DFT results

Compound  Space group  System  Method  Result
A15 Cr₃Pt  Pm-3n, No. 223  +2.25% biaxial strain in the (111) plane, other dimensions held  r2SCAN-L  mean density of states in a window of roughly ±0.2 eV centred on EF 1.606 states/eV per atom; strain energy 20.60 meV/atom; average in-plane stress (tensile positive) 11.15 GPa
zinc blende iridium mononitride  -  -  rMS-RPBEl  mean density of states in a window of roughly ±0.2 eV centred on EF 0.606 states/eV per atom; mean Fermi speed 5.754 10⁵ m/s
CrPdAu6  C2/m  -  r²SCAN  mean density of states in a window of roughly ±0.2 eV centred on EF 0.350 states/eV per atom; electron spin polarization in an energy window around EF 3.22 %
Nb4CrCN4  I4mm  -  r²SCAN  mean density of states in a window of roughly ±0.2 eV centred on EF 0.386 states/eV per atom; electron spin polarization in an energy window around EF 2.76 %; largest local spin magnetic moment μ_spin 2.942 Bohr magnetons